compound & symmetry & system & theory & remark & result \\
\hline
WRh6Sn & P4/mmm & Ti substituting for W, 1 in 4 & r²SCAN & - & D(E) averaged from about 0.4 eV below to about 0.4 eV above E$_{F}$ 0.667 states/eV per atom \\
TaNbVW$_{9}$ & Imm2, #44 & - & SOGGA11 & - & D(E) averaged from about 0.4 eV below to about 0.4 eV above E$_{F}$ 0.454 states/eV per atom; alloy formation enthalpy from the Immm parent compounds NbV$_{2}$W$_{9}$ and Ta$_{2}$NbW$_{9}$ 2.859 meV atom⁻¹ \\
delafossite PdCoO$_{2}$ & R$\bar{3}$m, #166 & Lu dopant on a Pd site, 1 of 7 replaced & r²SCAN & - & D(E) averaged from about 0.4 eV below to about 0.4 eV above E$_{F}$ 0.214 states/eV per atom \\
TiCo$_{2}$Al$_{5}$ & I4/mmm, #139 & neutral Al monovacancy (13-fold site), 32 atoms/cell & r²SCAN & - & D(E) averaged from about 0.4 eV below to about 0.4 eV above E$_{F}$ 0.524 states/eV per atom \\
WRuGe2 & Fm-3m & - & PBEsol & - & D(E) averaged from about 0.4 eV below to about 0.4 eV above E$_{F}$ 1.077 states/eV per atom \\
NiCo2S4 & Fd-3m & neutral S-on-Ni antisite, 28-atom cell & r²SCAN & - & D(E) averaged from about 0.4 eV below to about 0.4 eV above E$_{F}$ 0.545 states/eV per atom \\
Pt3NiAl4 & P4/mmm & - & MS-B86bl & - & D(E) averaged from about 0.4 eV below to about 0.4 eV above E$_{F}$ 0.372 states/eV per atom \\
TiTa2VC3 & R3m & neutral Ta interstitial, 28-atom cell & HSE06 & - & D(E) averaged from about 0.4 eV below to about 0.4 eV above E$_{F}$ 0.339 states/eV per atom \\
Ti$_{4}$TaRu$_{3}$Cu$_{2}$ & Cm, #8 & neutral Ti monovacancy (site 1 of 4), 30 atoms/cell & r²SCAN & - & D(E) averaged from about 0.4 eV below to about 0.4 eV above E$_{F}$ 0.666 states/eV per atom \\
Y$_{2}$HfIr$_{3}$ & P4/mmm, #123 & neutral Ir monovacancy (12-fold site), 24 atoms/cell & r²SCAN & - & D(E) averaged from about 0.4 eV below to about 0.4 eV above E$_{F}$ 0.526 states/eV per atom \\
PtPd$_{3}$Al$_{3}$Si & R3, #146 & Ga dopant on a Pt site, 1 of 4 replaced & HSE06 & - & D(E) averaged from about 0.4 eV below to about 0.4 eV above E$_{F}$ 0.211 states/eV per atom \\
Ti$_{4}$Pd$_{4}$Zn & I4/mmm, #139 & - & optB88-vdW & - & D(E) averaged from about 0.4 eV below to about 0.4 eV above E$_{F}$ 0.994 states/eV per atom \\
ZrPdHg$_{2}$ & P4/mmm, #123 & - & HSE06 & - & D(E) averaged from about 0.4 eV below to about 0.4 eV above E$_{F}$ 0.652 states/eV per atom \\
YCo2Zn & R3m & neutral Zn interstitial, 32-atom cell & SOGGA & - & D(E) averaged from about 0.4 eV below to about 0.4 eV above E$_{F}$ 0.981 states/eV per atom; spin polarization near E$_{F}$ -32.84 %; M$_{tot}$ per cell 17.42 μ_B; largest single-site spin moment (m$_{max}$) 1.342 μ_B \\
MgY2Ag & Fm-3m & neutral Ag interstitial, 32-atom cell & BEEF-vdW & - & D(E) averaged from about 0.4 eV below to about 0.4 eV above E$_{F}$ 1.034 states/eV per atom \\
Ti$_{2}$VAu & P4$_{2}$/mmc, #131 & Zr dopant on a Ti site, 1 of 16 replaced & HSE06 & - & D(E) averaged from about 0.4 eV below to about 0.4 eV above E$_{F}$ 0.688 states/eV per atom \\
MgLa$_{2}$Pd$_{3}$As$_{4}$ & C222, #21 & Ag dopant on a Pd site (4-fold site), 1 of 9 replaced & r²SCAN & - & D(E) averaged from about 0.4 eV below to about 0.4 eV above E$_{F}$ 0.285 states/eV per atom \\
Sc$_{3}$Ru$_{2}$Au & P4/mmm, #123 & - & MS-PBEl & - & D(E) averaged from about 0.4 eV below to about 0.4 eV above E$_{F}$ 0.414 states/eV per atom \\
MgLa$_{4}$Co & F$\bar{4}$3m, #216 & Ir dopant on a Co site, 1 of 4 replaced & r²SCAN & - & D(E) averaged from about 0.4 eV below to about 0.4 eV above E$_{F}$ 1.022 states/eV per atom \\
MgLa$_{2}$Zn$_{4}$Si$_{3}$ & P$\bar{4}$m2, #115 & - & PBEsol & - & D(E) averaged from about 0.4 eV below to about 0.4 eV above E$_{F}$ 0.341 states/eV per atom; modulus of rigidity (Hill average) 51.64 GPa; Young's modulus (Voigt–Reuss–Hill average) 128.5 GPa; C$_{11}$ 142.4 GPa; C$_{12}$ 45.05 GPa; C$_{13}$ 61.67 GPa \\
Ag$_{2}$TeSe$_{4}$ & Pbam, #55 & As dopant on a Se site (2-fold site), 1 of 16 replaced & LDA & doubtful: the cells may differ in a second way, such as a distortion that only some of them made, so their differences needn't come from the stated change & D(E) averaged from about 0.4 eV below to about 0.4 eV above E$_{F}$ 0.406 states/eV per atom \\
ScSb & P6$_{3}$/mmc, #194 & neutral Sb monovacancy (site 1 of 2), 32 atoms/cell & HSE06 & - & D(E) averaged from about 0.4 eV below to about 0.4 eV above E$_{F}$ 0.249 states/eV per atom \\
Sc$_{8}$Se & P$\bar{6}$2m, #189 & neutral Sc monovacancy (12-fold site), 27 atoms/cell & HSE06 & - & D(E) averaged from about 0.4 eV below to about 0.4 eV above E$_{F}$ 0.685 states/eV per atom \\
La$_{2}$Pd$_{6}$Sn & P$\bar{3}$, #147 & neutral Pd self-interstitial, 27 atoms/cell & HSE06 & doubtful: the average over energy may be far from the value at the Fermi level itself, and can even change the other way & D(E) averaged from about 0.4 eV below to about 0.4 eV above E$_{F}$ 0.413 states/eV per atom \\